HSE06 predicts that CuNi3Ca2Si2 (P3m1, trigonal) has a heat of formation of -0.48 eV/atom.
MS2 gives ZrHfB4 (P6/mmm, hexagonal) (2 + 2 superlattice) (remark: doubtful: it includes the strain energy of another functional's geometry) a heat of formation of -1.03 eV/atom.
PBEsol gives Zr4CN2 (I-4m2, tetragonal) a heat of formation of -1.42 eV/atom.
WC predicts that La2CoPdGe4Si2 (P4mm) (2 + 2 superlattice) (remark: doubtful: it includes the strain energy of another functional's geometry) has a heat of formation of -0.69 eV/atom.
r²SCAN predicts that GeSc2S2Te2 (Imm2) has a heat of formation of -1.17 eV/atom.
r²SCAN predicts that Rh2HfP2 (P-3m1, trigonal) has a heat of formation of -1.06 eV/atom.
PET-OMat-S (machine-learned potential) gives CuIn2AsS2 (I-4m2) a heat of formation of -0.38 eV/atom.
PBEsol+D3 predicts that Cu2BaO2 (I41/amd, tetragonal) (remark: doubtful: it includes the strain energy of another functional's geometry) has a heat of formation of -1.29 eV/atom.
rMS-RPBEl gives SnY2Ge (Amm2, orthorhombic) (1 + 1 superlattice) (remark: doubtful: it includes the strain energy of another functional's geometry) a heat of formation of -0.87 eV/atom.
r²SCAN gives RbFe2Se2 (I4/mmm, tetragonal) (remark: doubtful: it includes the strain energy of another functional's geometry) a heat of formation of -0.62 eV/atom.
r²SCAN gives NaPoSeS (P2/c, monoclinic) (2 + 2 superlattice) a heat of formation of -0.61 eV/atom.
MACE-MPA-0 (machine-learned potential) predicts that YSrO2Br (I4mm, tetragonal) has a heat of formation of -2.98 eV/atom.
PET-OMat-S (machine-learned potential) predicts that CdMg3Ca2Ba2 (Fmmm, orthorhombic) (1 + 1 superlattice) has a heat of formation of -0.08 eV/atom.
PBEsol gives TiV2Mo (Immm) a heat of formation of -0.05 eV/atom.
PBEsol predicts that HfTi3 (P63/mmc, hexagonal) has a heat of formation of 0.02 eV/atom.
MACE-MPA-0 (machine-learned potential) gives Bi2In4NiCuPd2 (P3m1, trigonal) (2 + 2 superlattice) a heat of formation of -0.16 eV/atom.